a free-standing (112) film of 8 cation layers cut from tetragonal (P42/nmc) Hf0.5Zr0.5O2, indexed on a 3.6 × 3.6 × 5.2 Å cell, Hf and Zr in alternate planes, with 1 HF taken up on each face per 37 Å² cell | r2SCAN+rVV10 (remark: not checked against measurements; it may have no barrier to the lower form; sensitive to the arrangement of H; only metastable) | mean bond length of F bound to 1 cation (at the face with the lower vacuum level) 1.93 Å | mean Bader charge of F bound to 1 cation (at the face with the lower vacuum level) -0.71 e | average metal–oxygen bond distance for O bonded to 3 cations on the side with the lower vacuum level 2.10 Å | average Bader charge of 3-fold cation-coordinated oxygen at the lower-vacuum-level surface -1.30 e | average bond length d of OH with 1 cation neighbor on the lower-vacuum-level side 1.93 Å | average OH Bader charge on the termination with the lower vacuum level (species bound to 1 cation) -0.60 e
gas-phase bond fission of AlH<sub>2</sub>Br yielding AlH<sub>2</sub> + Br | CCSD(T)//ωB97X-D3(BJ) (remark: not checked against measurements) | bond dissociation energy (BDE) at 0 K 4.42 eV